First-principles data

When cyclo[CCCHCHCH] adsorbed on Co/Si-terminated CoSi(100) precovered with 16.2 Si per nm² (surface cell area 1.17 nm²) is calculated with rev-vdW-DF2 (remark: this method missed its lab check on clean surfaces; the surface itself rearranges; the layer rearranges into a lower form than its reference; the layer is metastable), the energy of formation from CH4(g) and H2(g) is 4.96 eV and the change in E_ads with respect to the pristine surface (positive = less strongly bound) is -1.17 eV. We ran DD-PBE0 on N on O's site in amorphous InGaZnO4 (at an O site originally bonded to Ga at 1.84 Å, Ga at 1.88 Å, Zn at 2.03 Å, Fermi level at the conduction band minimum, against ½N2 and ½O2) (remark: a learned potential made the glass; not checked against measurements, and a related check on crystals missed; a single hole may be bound too weakly; one site in one model) and found that its ΔEf (charge 0) is 4.83 eV. When CH3CHCH3 adsorbed on an aluminum-terminated γ-TiAl(110) slab is calculated with rev-vdW-DF2 (remark: this method missed its lab check), the energy of formation from CH4(g) and H2(g) is 1.84 eV. When Ir(211) with adsorbed B2 is calculated with r2SCAN+rVV10//rev-vdW-DF2 (remark: the same calculation in rev-vdW-DF2 missed its lab check), the energy of formation from BH3(g) and H2(g) is -3.53 eV. When Ta(NH2)I2(ads) on nitrogen-terminated ε-TaN(10-11) is calculated with RPBE//rev-vdW-DF2 (remark: the same calculation in rev-vdW-DF2 missed its lab check; some starts fell apart, so it may be short-lived), the formation energy taking Ta(s), HI(g), NH3(g) and H2(g) as the reference states is -4.02 eV. We ran r2SCAN+rVV10//rev-vdW-DF2 on Al(CH3)/Al3Sc(111) with mixed Al/Sc termination (remark: the same calculation in rev-vdW-DF2 missed its lab check) and found that its ΔEf (vs. Al(s), CH4(g), H2(g)) is 0.03 eV. We ran HSE06 on interstitial H in amorphous Ga2O3 (mean over 5 sites with 3 Ga around the hydroxyl's O, Fermi level at the conduction band minimum, against ½H2) (remark: a learned potential made the glass; not checked against measurements) and found that its ΔEf (charge +1) is 0.30 eV. We ran rev-vdW-DF2 on NH adsorbed on Si-terminated CoSi2(111) precovered with 16.1 Si per nm² (1.12 nm² cell) (remark: this method missed its lab check on clean surfaces) and found that its energy of formation from NH3(g) and H2(g) is 0.55 eV and its change in E_ads with respect to the pristine surface (positive = less strongly bound) is 0.26 eV. We ran RPBE//rev-vdW-DF2 on Al(acac) adsorbed on Ru(10-15) (acac: acetylacetonate) (remark: the same calculation in rev-vdW-DF2 missed its lab check) and found that its formation energy taking Al(s), CH4(g), H2O(g) and H2(g) as the reference states is 3.22 eV. We ran HISS on a substitutional chlorine impurity (Cl_O) in amorphous In-Ga-Zn-O of composition In:Ga:Zn = 4:2:3 (nearest neighbors of the original O atom: Ga (1.82 Å), Zn (1.97 Å), Zn (2.02 Å), In (2.26 Å), EF = EC, vs. ½Cl2 and ½O2) (remark: a learned potential made the glass; not checked against measurements; one site in one model; includes a lasting rearrangement of the glass) and found that its ΔEf (charge +1) is 2.36 eV and its ΔEf (charge -1) is 3.51 eV. When Rh(cyclo[CH2CH2CHCHCH2CHCHCH])Cp adsorbed on Rh(211) is calculated with rev-vdW-DF2 (remark: this method missed its lab check; some starts fell apart, so it may be short-lived), the ΔEf (vs. Rh(s), CH4(g), H2(g)) is 10.11 eV. We ran r2SCAN+rVV10//rev-vdW-DF2 on SiCl2OH adsorbed at the Ru/Si-terminated (110) face of CsCl-type RuSi (remark: the same calculation in rev-vdW-DF2 missed its lab check) and found that its formation energy relative to H2O(g), SiH4(g), HCl(g) and H2(g) is -4.13 eV. When adsorbed AlH3I on Al-terminated θ-CuAl2(001) is calculated with optB88-vdW//rev-vdW-DF2 (remark: the same calculation in rev-vdW-DF2 missed its lab check), the ΔEf (vs. Al(s), HI(g), H2(g)) is -2.56 eV. When Co(0001) with adsorbed CH3CH(CH)NC(CH3)NCH(CH2)CH3 is calculated with rev-vdW-DF2 (remark: this method missed its lab check), the formation energy taking CH4(g), NH3(g) and H2(g) as reference states is 6.70 eV. When Cu(111) with adsorbed OCHNCHCO is calculated with r2SCAN+rVV10//rev-vdW-DF2 (remark: the same calculation in rev-vdW-DF2 missed its lab check), the formation energy relative to H2O(g), CH4(g), NH3(g) and H2(g) is 6.05 eV. When SiF2CH3 adsorbed on Ni-terminated δ-Ni2Si(100) (axes b < a < c) is calculated with RPBE//rev-vdW-DF2 (remark: the same calculation in rev-vdW-DF2 missed its lab check), the formation energy relative to CH4(g), SiH4(g), HF(g) and H2(g) is -2.34 eV. When Mo(110) with adsorbed CCHCH(O)CCC is calculated with r2SCAN+rVV10//rev-vdW-DF2 (remark: the same calculation in rev-vdW-DF2 missed its lab check), the formation energy taking CH4(g), H2O(g) and H2(g) as reference states is 6.12 eV. We ran optB88-vdW//rev-vdW-DF2 on Pt(CH3)(cod) adsorbed on Si-terminated PtSi(011) (axes b < a < c) (cod: 1,5-cyclooctadiene) (remark: the same calculation in rev-vdW-DF2 missed its lab check) and found that its ΔEf (vs. Pt(s), CH4(g), H2(g)) is 6.95 eV. We ran RPBE//rev-vdW-DF2 on Al(N(CH3)2)Cl adsorbed on Al/Ir-terminated IrAl(110) (remark: the same calculation in rev-vdW-DF2 missed its lab check) and found that its formation energy referenced to solid Al and gas-phase CH4, NH3, HCl and H2 is -0.64 eV. We ran r2SCAN+rVV10//rev-vdW-DF2 on CCHCHC adsorbed on Si-terminated NbSi2(10-12) (remark: the same calculation in rev-vdW-DF2 missed its lab check) and found that its energy of formation from CH4(g) and H2(g) is 4.71 eV. We ran r2SCAN+rVV10//rev-vdW-DF2 on SiC/NiAl(110) with mixed Al/Ni termination (remark: the same calculation in rev-vdW-DF2 missed its lab check) and found that its formation energy taking CH4(g), SiH4(g) and H2(g) as reference states is 2.29 eV. We ran RPBE//rev-vdW-DF2 on SiBrN(CH3)2 on Si-terminated tetragonal WSi2(112) (remark: the same calculation in rev-vdW-DF2 missed its lab check) and found that its ΔE_form against gas-phase CH4, NH3, SiH4, HBr and H2 is 1.10 eV. We ran optB88-vdW//rev-vdW-DF2 on cyclo[CH2CH2CH2CH2CH] adsorbed on Ni/Si-terminated NiSi(111) (remark: the same calculation in rev-vdW-DF2 missed its lab check) and found that its energy of formation from CH4(g) and H2(g) is 2.67 eV. We ran optB88-vdW//rev-vdW-DF2 on Ti(HBr)(NH)Br3 adsorbed on N/Ti-terminated TiN(100) (remark: the same calculation in rev-vdW-DF2 missed its lab check) and found that its formation energy taking Ti(s), HBr(g), NH3(g) and H2(g) as the reference states is -8.25 eV.